{"compound": "monoclinic HfO2(-111) hydroxylated to 2.3 bridged and 2.3 terminal OH groups/nm²", "system": "C atom (in C3H7Cl2Si; bonded to 2 H and 2 C) of the adsorbed product of the step O-H* + Si(nPr)Cl3 → O-Si(nPr)Cl2* + HCl, surface coverage 0.76 nm⁻²", "method": "PBEsol ΔSCF on r2SCAN+rVV10 geometries", "remark": "its lab check passed, but had no case like this; the product may have lower forms", "C 1s binding energy (referenced to the vacuum level of the adsorbate-free surface, calibrated to one measured line) [eV]": 289.36}
{"compound": "an isolated pair of neutral Ca and Hg atoms", "system": "lowest electronic state found, head-on collision, by centre-of-mass energy", "method": "scalar-relativistic Hartree-Fock", "remark": "not checked against measurements", "minimum internuclear distance at a collision energy of 1000 eV [Å]": 0.639, "minimum internuclear distance at a collision energy of 3000 eV [Å]": 0.4502}
{"compound": "Al(CH3)Cl2* dissociation to Al(CH3)Cl* + Cl* at the (111) surface of molybdenum", "method": "harmonic transition-state theory on rev-vdW-DF2", "remark": "this method missed its lab check on barriers", "log10 kf(200 °C) in s⁻¹": 9.5, "log10 kf(300 °C) in s⁻¹": 10.0, "log10 kf(400 °C) in s⁻¹": 10.3, "log10 kb (s⁻¹ per site, unit coverages) at 300 °C": 8.3, "log10 of the reactive sticking coefficient at 300 °C": 0.0}
{"compound": "delta-NbNi3", "system": "DFT-r2SCAN optimised structure, a0 < c0 < b0", "method": "r2SCAN+SOC", "ballistic-limit conductance per cross-sectional area, current crossing the (001) plane [×10¹⁵ S/m²]": 0.356, "ballistic-limit conductance per cross-sectional area, current crossing the (100) plane [×10¹⁵ S/m²]": 0.595, "ballistic-limit conductance per cross-sectional area, current crossing the (010) plane [×10¹⁵ S/m²]": 0.651, "ballistic-limit conductance per cross-sectional area, current crossing the (110) plane [×10¹⁵ S/m²]": 0.597, "ballistic-limit conductance per cross-sectional area, current crossing the (101) plane [×10¹⁵ S/m²]": 0.528, "ballistic-limit conductance per cross-sectional area, current crossing the (011) plane [×10¹⁵ S/m²]": 0.528}